Computed values

Formula & Space group & System & Theory & Remark & Result \\
\hline
reaction SiCH3* → CH3* + Si* on Si-terminated TaSi2(10-12) precovered with 11.8 Si per nm² & - & surface cell area 1.53 nm² & r2SCAN+rVV10//rev-vdW-DF2 & the same calculation in rev-vdW-DF2 missed its lab check on clean surfaces' barriers; the barrier may be too high, as the path starts above the reactants' lowest state & transition-state energy relative to that on the clean surface, both referenced to the gas phase 0.48 eV \\
interstitial H near the interface of Si3N4 on the polar faces of Al0.25Ga0.75N & - & 5.8 Å into the Al0.25Ga0.75N from interface 2, the N face, (000-1), of Al0.25Ga0.75N against Si3N4, bonded to 1 N at charge +1, bonded to 3 Al at charge -1 & HISS & one site in one model; a metastable level in HSE06; the H stays a proton, with its electrons on the stack's own atoms; its depth differs with its charge; the same calculation in HSE06 missed its lab check & defect transition level (0/-1) above EV of Al0.25Ga0.75N 2.30 eV \\
Mo(PF3)6 adsorbed on Si-terminated tetragonal MoSi2(112) precovered with 1.8 PF3 per nm² & - & 1.65 nm² cell & rev-vdW-DF2 & the layer rearranges into a lower form than its reference & q_Bader(ads) -0.11 e; change in work function due to adsorption -0.02 eV; highest unscaled harmonic adsorbate frequency ω_max 908 cm-1 \\
C-type Sc2O3 & - & Al_Sc–N_O complex, charge +4, C1 symmetry, local vibrational mode: the highest of 6 found about its light atoms & RPBE at r2SCAN's lattice & its lab check passed, but had no case like this & mode frequency (harmonic) 1192 cm-1 \\
alpha-quartz SiO2 & - & P_Si–S_O complex, charge 0, spin 1/2, about C1 symmetry, nucleus: O with 1 P at 1.59 Å and 1 Si at 1.64 Å, 1.59 Å from the atom with the most spin & PBEsol on HSE06 geometries & this charge is never the stable one & isotropic ¹⁷O HFCC -14.0 MHz; A_dip(¹⁷O) (A∥ = A_iso + 2A_dip) -2.88 MHz; ¹⁷O quadrupole coupling constant -7.01 MHz; ∫(ρ↑ − ρ↓) dV over the atom's Voronoi cell 0.017 electrons \\
monoclinic HfO2 & - & Ba_Hf–Ti_Hf complex, charge -1, spin 1/2, about C1 symmetry, nucleus: Ti with 6 O at 1.85 to 2.18 Å, part of the defect, 2.97 Å from the atom with the most spin & PBEsol on HSE06 geometries & this charge is never the stable one & ∫(ρ↑ − ρ↓) dV over the atom's Voronoi cell 0.004 electrons \\
ZrSi2 & #63 & Cr diffusing by the vacancy mechanism, substitutional on the Zr site, bound to V_Zr, lattice parameters c < a < b & r²SCAN & not checked against measurements; may not be converged with the cell's size & solute–vacancy binding enthalpy at 0 K (positive when the pair is bound) 0.06 eV \\
CH2-bridged OSG (SiCOH) with CH2 at 25% of the bridging sites (modeled as Si32C16O48H32) & - & reaction Si-O + H2S → Si-SH + H-O of one molecule with one Si-O bond, one typical bond, r = 1.62 Å, θ(Si–O–Si) = 136°, nearest neighbors of attacked Si: 4 O, of leaving O: 2 Si & rev-vdW-DF2 on r2SCAN+rVV10 geometries & the same calculation in r2SCAN+rVV10 missed its lab check on reaction energies; the glass is a bond-switching model & overall reaction energy from the free gas molecule and guest-free glass to the product (negative if downhill) 1.25 eV \\
amorphous multicomponent oxide with In, Ga and Zn cations in a mole ratio of 3:1:1 & - & H atom (of a hydroxyl; nearest O at 0.982 and 1.91 Å; its O has Ga at 1.93 Å (which has 5 O), Ga at 2.11 Å (6 O), In at 2.62 Å (6 O)) at interstitial H (charge +1; as a hydroxyl; nearest metals Ga at 2.4 Å, In at 2.6 Å, Ga at 2.6 Å, In at 2.9 Å and In at 2.9 Å) & HSE06 on r2SCAN geometries & such values missed their lab check, which had only other elements; a learned potential made the glass & ²H C_Q 0.244 MHz; asymmetry parameter of the nuclear quadrupole interaction 0.04 \\
ferroelectric Pca2_1 Hf0.5Zr0.5O2(001) film sandwiched between Ti-terminated TiN(111) electrodes under short-circuit conditions & - & film 8 cation planes thick, ordered alloy, rock-salt TiN strained in-plane to the film, abrupt one-domain model, polarization measured against cubic fluorite, Ru-for-metal substitution in the electrode's first plane at the top interface, polarization away from the top interface & TASK on r2SCAN+rVV10 geometries & not checked against measurements; the film became distorted at an interface; the reference film became distorted at an interface & top-interface electron Schottky barrier shift with respect to the unmodified interface 0.50 eV \\
Ti5Si3 & #193 & Be impurity, chemical-potential range limited by precipitation of the pure elements or by vacancies forming spontaneously, without other compounds as competing phases & r²SCAN & not checked against measurements & equilibrium activation energy for diffusion by the interstitial mechanism, relative to its most stable site (Ti-rich limit) 2.45 eV; equilibrium activation energy for diffusion by the interstitial mechanism, relative to its most stable site (Si-rich limit) 1.69 eV \\
clean Ta(110) & - & intact adsorbed HCOOH, areal coverage of 0.81 per square nanometer & r2SCAN on r2SCAN+rVV10 geometries & - & work function after adsorption 4.13 eV \\
amorphous Al2O3 on an amorphous InGaZn4O7 substrate & - & Zn atom (bonded to 3 O at 1.89 to 1.96 Å; 2.5 Å from the defect's centre; 3.1 Å into the amorphous InGaZn4O7 from the interface) at an O vacancy (charge +2; 2.2 Å into the amorphous InGaZn4O7 from the interface) in a stack & PBEsol ΔSCF on HSE06 geometries & atoms' shifts narrowly missed their lab check; one small model of the interface & Zn 2p XPS peak shift toward higher binding energy from the average position inside the amorphous InGaZn4O7 before the defect is introduced 1.60 eV; initial-state component of the Zn 2p binding-energy shift, referenced to the average peak position inside the pristine a-InGaZn4O7 1.67 eV; ΔBE(Zn 2p), final-state component, w.r.t. avg. BE inside defect-free a-InGaZn4O7 -0.07 eV \\
TiSi2 & #70 & added S atom, on the Si sublattice, displacing the host Si, axes ordered a < b < c & RPBE + defect scattering theory & not checked against measurements; less reliable, as a host atom has left its site & isotropic average of the dilute-limit defect resistivity per at.% 15.3 μΩ cm per at.% \\
monoclinic Ga2O3 & - & Be_Ga–Fe_Ga complex, charge 0, at a 6-fold site of Ga and a 4-fold site of Ga, C1 symmetry, local vibrational mode: the highest of 2 & PBEsol at r2SCAN's lattice & its lab check passed, but had no case like this & mode frequency (harmonic) 891 cm-1 \\
initially bare Si(100), with buckled dimers (p(2×2)), after adding 13.5 F per nm² & - & one impact of a neutral 75 eV Ar atom, incident along the normal, aimed at a point 0.1 Å from the middle of the widest gap between the top atoms, on a line that passes 1.44 Å from F 0.5 Å below the top and 0.89 Å from Si 3.5 Å below the top, slab at 0 K, depths below the host's highest atom, negative above it & r2SCAN molecular dynamics & one trajectory, not a mean & kinetic energy of the substrate at t = 0.7 fs 0.00 eV; kinetic energy of the substrate at t = 4.1 fs 0.00 eV; kinetic energy of the substrate at t = 7.5 fs 0.00 eV; kinetic energy of the substrate at t = 10.9 fs 0.02 eV; kinetic energy of the substrate at t = 14.4 fs 0.32 eV; kinetic energy of the substrate at t = 17.9 fs 2.18 eV \\
the reaction CH3CH(CH3)CH3* → CH3CH(CH2)CH3* + H* on Al-terminated γ-TiAl(110) precovered with 4.4 Al(CH3) per nm² & - & 1.37 nm² cell & optB88-vdW//rev-vdW-DF2 & the same calculation in rev-vdW-DF2 missed its lab check on clean surfaces' barriers & barrier height from the adsorbed reactant to the transition state 1.80 eV; transition-state energy relative to the separately adsorbed products 0.94 eV; transition-state energy relative to the gas-phase reactant 1.32 eV; transition-state energy relative to that on the clean surface, both referenced to the gas phase 0.11 eV \\
one NH3 molecule on free-standing monolayer hexagonal BN with a 13-atom nanopore (the three rings meeting at one B) whose 9 rim atoms each bear a single H & - & - & rev-vdW-DF2 on r2SCAN+rVV10 geometries & r2SCAN+rVV10 missed its lab check on the few such cases measured & physisorption energy E_phys (negative if exothermic) -0.300 eV \\
splitting of GeH(OH)2-SiH3 (model cluster for SiGe) at its Ge–Si bond by the OH⁻ anion together with the N(CH3)4⁺ cation in aqueous medium & - & with 3 extra water molecules treated explicitly, 1 mol L⁻¹ preassembled etchant, via an associative pathway & ωB97M-V/SMD//B3LYP-D4 & this method missed its lab check; ωB97M-V's barriers for Ge and SiGe are far above those from measured etch rates & ΔE‡_elec(gas) contribution to ΔG‡ (25 °C) -95.7 kJ/mol; implicit solvation term in ΔG‡ (25 °C) 114.8 kJ/mol; ΔZPE term of the free-energy barrier ΔG‡ at 25 °C -1.5 kJ/mol; thermal enthalpy component of the free energy barrier at 25 °C -1.4 kJ/mol; activation entropy term −TΔS‡ at 25 °C 55.8 kJ/mol \\
bixbyite-phase Y2O3(111) after hydroxylation, with 3.1 OH/nm² in bridging positions & - & C atom (in C5H7O2; bonded to H and 2 C) of reacted acetylacetone (enol) (split into C5H7O2 (on Y) and H (on O)), areal coverage of 0.52 per square nanometer & HSE06 ΔSCF on r2SCAN+rVV10 geometries & not checked against measurements; other products may be lower & BE(C 1s) − BE(C 1s of C bonded to H and 2 C in Hacac gas) -1.56 eV \\
ruthenium (10-10) surface, bare before adsorption, with 17.4 × 10¹⁴ H atoms/cm² adsorbed & - & reaction H(g) → H(surface), 0.92 nm² surface cell & rev-vdW-DF2//r2SCAN+rVV10 & r2SCAN+rVV10 missed its lab check; r2SCAN+rVV10's magnetism here may be an artefact & mean reaction energy between zero coverage and this coverage -2.92 eV \\
Cd-doped 4H-SiC (P6₃mc, 1.3×10²¹ cm⁻³, 2.78% of C sites substituted) & - & neutral impurity under periodic boundary conditions, hexagonal-layer site surrounded by 4 Si, site-symmetry group 3m, cell held at the undoped r2SCAN lattice, without spin-orbit coupling & LAK on r2SCAN geometries & not checked against measurements; another form is close in energy, and other methods may prefer it & calculated impurity-band centre of the third-lowest majority-spin in-gap band, measured from the valence-band maximum 2.49 eV; calculated bottom of the third-lowest majority-spin impurity band in the gap (above the valence band edge) 2.13 eV; calculated top of the third-lowest majority-spin impurity band in the gap (above the valence band edge) 2.73 eV; filling of the third-lowest majority-spin impurity band in the gap 30 %; share on Cd of the third-lowest majority-spin impurity band in the gap 28 %; share on Cd's neighbors of the third-lowest majority-spin impurity band in the gap 29 % \\
WBr adsorbate on a tetragonal WSi2(112) slab with Si termination and a pre-existing Si adlayer of 14.5 atoms/nm² & - & surface cell area 1.24 nm² & r2SCAN+rVV10//rev-vdW-DF2 & the same calculation in rev-vdW-DF2 missed its lab check on clean surfaces; the surface itself rearranges; the layer rearranges into a lower form than its reference; the search may have missed a lower arrangement of the layer & ΔEf (vs. W(s), HBr(g), H2(g)) -0.91 eV; change in adsorption energy relative to the clean surface (positive = weaker binding) 0.35 eV \\
bilayer GaS (parallel, AbbA BccB stacking) & - & under 2 GPa of vertical compressive stress, atomic planes lettered upward, capitals mark anions & HSE06 on r2SCAN+rVV10 geometries & not checked against measurements & calculated band-gap energy 2.68 eV \\
amorphous oxide of Ga and Zn in the atomic ratio 1:1 & - & Zn atom (bonded to 4 O; 3.74 Å from the defect) at interstitial H (charge -1; as a hydroxyl; nearest metals Zn at 2.4 Å, Zn at 2.5 Å, Ga at 2.6 Å, Ga at 2.8 Å and Zn at 3.0 Å) & LAK on r2SCAN geometries & such values missed their lab check; a learned potential made the glass; metals trap two of the electrons; includes a lasting rearrangement of the glass & zinc-67 quadrupolar coupling C_Q 16.9 MHz \\
a free-standing (-111) film of 6 cation layers cut from monoclinic (P21/c) Hf0.5Zr0.5O2 & - & Hf and Zr in alternate planes, bare, doped with 1 Y for Hf and 1 interstitial H per 44 Å² cell, dopants in the outermost cation layer & r2SCAN+rVV10 & not checked against measurements & Y incorporation energy (sources: bixbyite Y2O3 and H2O, sink: monoclinic HfO2) -1.725 eV per Y; E_vac offset change vs. undoped film (dopant-side face − far face) -0.93 eV \\
splitting of surface-bound SiH4 into surface-bound SiH3 and H on the Ni/Si-terminated (111) face of NiSi already carrying 6.9 adsorbed chlorine atoms per square nanometer & - & surface cell area 1.16 nm² & r2SCAN+rVV10//rev-vdW-DF2 & the same calculation in rev-vdW-DF2 missed its lab check on clean surfaces' barriers & barrier height from the adsorbed reactant to the transition state 0.38 eV \\
splitting of surface-bound TaBr5 into adsorbed TaBr4 and one bromine adatom on the aluminum-terminated (110) face of Al3Ta precovered with 17.2 hydrogen atoms per square nanometer & - & surface cell area 1.4 nm² & harmonic transition-state theory on RPBE//rev-vdW-DF2 & the surface itself rearranges; the layer rearranges into a higher form than its reference, and a lower one may exist; it may split as it lands; the saddle has no imaginary mode on a rigid slab; the search may have missed a lower arrangement of the layer; may include a further rebuilding of the surface; the saddle is mainly another motion than the bond's breaking; may be too fast, as any rise to the separated fragments isn't counted; the reactant is unbound in this method, so this means little & log10 of the forward rate coefficient in s⁻¹ at 200 °C 11.8; log10 of the forward rate coefficient in s⁻¹ at 300 °C 11.9; log10 of the forward rate coefficient in s⁻¹ at 400 °C 12.0 \\
gas-phase ligand exchange between NbF5 and SiCl(CH3)3 to form NbClF4 and SiF(CH3)3 & - & - & transition-state theory with Eckart tunneling on r2SCAN-D4//ωB97X-D3(BJ) & not checked against measurements & log10(k∞/cm³ molecule⁻¹ s⁻¹) at 100 °C -20.9; log10(k∞/cm³ molecule⁻¹ s⁻¹) at 200 °C -19.6; log10(k∞/cm³ molecule⁻¹ s⁻¹) at 300 °C -18.7; log10(k∞/cm³ molecule⁻¹ s⁻¹) at 400 °C -18.0 \\
threefold-coordinated Si atom bonded to two Si and one O, close to the Al2O3/Si(001) interface & - & 0.6 Å into the Si from interface 1, the upper (001) face of Si against Al2O3, total charge 0, reaction: Si• + HCl → Si-Cl + H & RPBE & one path at one site in one model; not checked against measurements & reaction energy ΔEr with non-interacting reactants and non-interacting products 1.68 eV \\
rearranged form of hydroxylated hexagonal La2O3(0001), with OH & - & recoil ejection of OH from the surface, kick along the outward normal to the group OH as a whole, which has 2 O-La bonds to the surface and whose O lies 0.76 Å below the highest atom, 1.20 nm² cell at 0 K, one trajectory after a recoil of 6.239 eV & r2SCAN molecular dynamics & - & z(6.49 fs) − z(0) for OH 0.54 Å; z(13.42 fs) − z(0) for OH 1.07 Å; z(19.66 fs) − z(0) for OH 1.51 Å; z(27.79 fs) − z(0) for OH 2.04 Å; z(36.62 fs) − z(0) for OH 2.56 Å; z(45.62 fs) − z(0) for OH 3.05 Å \\
the gas-phase dissociation Cr(CO)4(CNMe)⁺ → Cr(CO)4⁺ + CNMe & - & CNMe: methyl isocyanide & ωB97M-V//ωB97X-D3(BJ) & not checked against measurements; far from the other functionals; the double hybrid and the other functionals disagree; a ground state's spin is unsure & reaction energy for dissociation at 0 K 1.46 eV \\